{"formula": "Mn5Fe2S8", "sg": "I4/mmm", "xc": "r²SCAN", "remark": "the magnetic order is undecided", "maximum atomic magnetic moment μ_max [Bohr magnetons]": 4.24, "magnetization [T]": 0.58, "magnitude of the spin polarisation P at the Fermi energy [%]": 97, "E(lowest non-FM order) − E(FM) [meV per magnetic atom]": -73}
{"formula": "MoCo3Ni3", "sg": "P2_1/m", "xc": "r²SCAN", "remark": "the magnetic order is undecided", "total magnetic moment per atom [μB/atom]": 0.79}